{"formula": "GaZn3Ca", "sg": "I4mm, tetragonal", "case": "Pb incorporated on the Ga sublattice, substitution level 1/5", "xc": "PBEsol", "substitutional energy [eV]": 0.55}
{"formula": "Zn4Sc3La", "sg": "P4/mmm, tetragonal", "case": "Ta incorporated on the Sc sublattice (site 2 of 3), substitution level 1/12", "xc": "PBEsol", "substitutional energy [eV]": 1.80}
{"formula": "SrBaS2O8", "sg": "P-3m1, trigonal", "case": "Cl incorporated on the O sublattice (1-fold site), substitution level 1/24", "xc": "r²SCAN", "substitutional energy [eV]": 2.70}
{"formula": "MoIrO5", "sg": "Amm2, orthorhombic", "case": "Al incorporated on the Ir sublattice, substitution level 1/4", "xc": "HSE06", "substitutional energy [eV]": -5.75}